At the r²SCAN+rVV10 level, CH4N2O in P-421m (at 3 GPa) shows a hole effective mass (harmonic mean over directions) of 4.267 mₑ.